- CuAl3P2Se2 (space group P-4m2, No. 115): PET-OMat-S+D3(BJ) (machine-learned potential) modulus of rigidity (Hill average) 36.90 GPa, VRH Young's modulus 95.94 GPa, single-crystal elastic constant C11 140.7 GPa, single-crystal elastic constant C12 37.25 GPa, single-crystal elastic constant C13 63.02 GPa, single-crystal elastic constant C33 111.5 GPa
- Ag3AuS2 (space group R32, No. 155): PET-OMat-S (machine-learned potential) modulus of rigidity (Hill average) 5.79 GPa, VRH Young's modulus 16.40 GPa, single-crystal elastic constant C11 46.79 GPa, single-crystal elastic constant C12 29.97 GPa, single-crystal elastic constant C13 24.80 GPa, single-crystal elastic constant C33 42.54 GPa
- KMgBiCl6 (space group P312, No. 149): PET-MAD-S 1.6 (machine-learned potential) modulus of rigidity (Hill average) 7.05 GPa, VRH Young's modulus 18.53 GPa, single-crystal elastic constant C11 37.06 GPa, single-crystal elastic constant C12 20.46 GPa, single-crystal elastic constant C13 11.21 GPa, single-crystal elastic constant C33 14.53 GPa
- SrZn2GaGe (space group I4mm, No. 107): PET-OMAD-S (machine-learned potential) modulus of rigidity (Hill average) 37.61 GPa, VRH Young's modulus 92.90 GPa, single-crystal elastic constant C11 105.5 GPa, single-crystal elastic constant C12 26.07 GPa, single-crystal elastic constant C13 39.78 GPa, single-crystal elastic constant C33 104.8 GPa
- Sc2HfN3 (space group Immm, No. 71): MACE-MPA-0 (machine-learned potential) modulus of rigidity (Hill average) 174.9 GPa, VRH Young's modulus 417.8 GPa, VRH Poisson's ratio 0.194, longitudinal wave velocity of the polycrystalline aggregate 7.835 km/s, transverse acoustic velocity v_T in polycrystalline form 4.828 km/s, elastic Debye temperature θ_D 703.6 K
- LiTlZrF6 (space group P312, No. 149): PET-OMat-S (machine-learned potential) modulus of rigidity (Hill average) 9.83 GPa, VRH Young's modulus 26.03 GPa, single-crystal elastic constant C11 44.30 GPa, single-crystal elastic constant C12 22.06 GPa, single-crystal elastic constant C13 15.62 GPa, single-crystal elastic constant C33 32.22 GPa
- In4GaAlAs6 (space group P3m1): DFT-PBEsol modulus of rigidity (Hill average) 28.86 GPa, VRH Young's modulus 74.47 GPa, single-crystal elastic constant C11 99.56 GPa, single-crystal elastic constant C12 42.94 GPa, single-crystal elastic constant C13 31.64 GPa, single-crystal elastic constant C33 121.3 GPa
- InAl2NP2 (space group Imm2, No. 44): PET-MAD-S 1.6 (machine-learned potential) modulus of rigidity (Hill average) 52.89 GPa, VRH Young's modulus 134.3 GPa, VRH Poisson's ratio 0.270, hardness (Vickers, empirical estimate) 7.986 GPa, longitudinal wave velocity of the polycrystalline aggregate 6.729 km/s, transverse acoustic velocity v_T in polycrystalline form 3.778 km/s
- Hf2SnSiO8 (space group Cmm2): BEEF-vdW modulus of rigidity (Hill average) 111.3 GPa, VRH Young's modulus 283.1 GPa, VRH Poisson's ratio 0.272, longitudinal wave velocity of the polycrystalline aggregate 6.826 km/s, transverse acoustic velocity v_T in polycrystalline form 3.820 km/s
- RhNiCuIn (space group F-43m, No. 216): PET-OMat-S (machine-learned potential) modulus of rigidity (Hill average) 39.48 GPa, VRH Young's modulus 109.2 GPa, single-crystal elastic constant C11 171.5 GPa, single-crystal elastic constant C12 146.4 GPa, single-crystal elastic constant C44 80.92 GPa, VRH Poisson's ratio 0.383
- Ba2MgF6 (space group P-3m1, No. 164): SevenNet-0+D3(BJ) (machine-learned potential) modulus of rigidity (Hill average) 32.38 GPa, VRH Young's modulus 84.29 GPa, single-crystal elastic constant C11 112.1 GPa, single-crystal elastic constant C12 42.04 GPa, single-crystal elastic constant C13 54.81 GPa, single-crystal elastic constant C33 111.3 GPa
- Sn6S5Se (space group C2/m, No. 12): DFT-PBEsol modulus of rigidity (Hill average) 31.35 GPa, VRH Young's modulus 80.04 GPa, VRH Poisson's ratio 0.277, longitudinal wave velocity of the polycrystalline aggregate 4.312 km/s, transverse acoustic velocity v_T in polycrystalline form 2.396 km/s, elastic Debye temperature θ_D 275.0 K
- AgPdIn2Bi2 (space group F222, No. 22): PET-MAD-S 1.6 (machine-learned potential) modulus of rigidity (Hill average) 11.71 GPa, VRH Young's modulus 33.05 GPa, VRH Poisson's ratio 0.411, longitudinal wave velocity of the polycrystalline aggregate 2.787 km/s, transverse acoustic velocity v_T in polycrystalline form 1.081 km/s, elastic Debye temperature θ_D 126.9 K
- Ti2MoPd (space group P4/mmm, No. 123): PET-MAD-S 1.6 (machine-learned potential) modulus of rigidity (Hill average) 54.58 GPa, VRH Young's modulus 146.8 GPa, single-crystal elastic constant C11 227.9 GPa, single-crystal elastic constant C12 134.2 GPa, single-crystal elastic constant C13 108.0 GPa, single-crystal elastic constant C33 258.8 GPa
- AgAlSn (space group F-43m, No. 216): PET-OMat-S (machine-learned potential) modulus of rigidity (Hill average) 8.11 GPa, VRH Young's modulus 23.33 GPa, single-crystal elastic constant C11 72.05 GPa, single-crystal elastic constant C12 59.47 GPa, single-crystal elastic constant C44 9.61 GPa, VRH Poisson's ratio 0.439
- Sc3SiC (space group Pm-3m, No. 221): MACE-MPA-0 (machine-learned potential) modulus of rigidity (Hill average) 81.21 GPa, VRH Young's modulus 194.6 GPa, single-crystal elastic constant C11 222.8 GPa, single-crystal elastic constant C12 49.63 GPa, single-crystal elastic constant C44 77.80 GPa, VRH Poisson's ratio 0.198